## Ca1 O5 Te2 [#14]
diffusion Monte Carlo on cohesion (with LDA's fixed nodes) results
cohesive energy by diffusion Monte Carlo: 4.05 eV per atom

## Al1 Ga1 O3 [#148]
diffusion Monte Carlo on cohesion (with LDA's fixed nodes) results
cohesive energy by diffusion Monte Carlo: 5.84 eV per atom